First-principles data

We ran r2SCAN on beta-sodium hexahydroaluminate (No. 225) and found that its bulk modulus is 32 GPa. When TbNiGa2 (Cmmm) is calculated with PBE, the bulk modulus is 94 GPa. When BaSnF6 (barium hexafluorostannate) (No. 148) is calculated with r2SCAN, the bulk modulus is 43 GPa. We ran r2SCAN on GdURu6C2 (No. 225) and found that its bulk modulus is 241 GPa. We ran r2SCAN on Co2AlSi2 (P-3m1) and found that its bulk modulus is 197 GPa. We ran r2SCAN on ZrPd2Zn (No. 225) and found that its bulk modulus is 156 GPa. We ran r2SCAN+rVV10 on K3V5O14 (P31m) and found that its bulk modulus is 49 GPa. We ran r2SCAN on TaFeP (No. 62) and found that its bulk modulus is 285 GPa. We ran r2SCAN+rVV10 on Rb2Sr(TeO3)2 (R-3m) and found that its bulk modulus is 38 GPa. When BaNi2V2O8 (barium nickel vanadate) (No. 148) is calculated with r2SCAN+rVV10, the bulk modulus is 85 GPa. When Cs2AgNbSe4 (No. 70) is calculated with r2SCAN+rVV10, the bulk modulus is 18 GPa. We ran r2SCAN on BaAl2O(BO3)2 (No. 8) and found that its bulk modulus is 53 GPa. We ran r2SCAN on Cu2ScSnSe4 (No. 6) (no spin) and found that its bulk modulus is 66 GPa. We ran r2SCAN on Ba2CeMoO6 (No. 225) and found that its bulk modulus is 147 GPa. When ScZrCo2Ga2 (No. 31) is calculated with PBE, the bulk modulus is 130 GPa. When Ni3Si3Se2S (No. 31) is calculated with PBE, the bulk modulus is 116 GPa.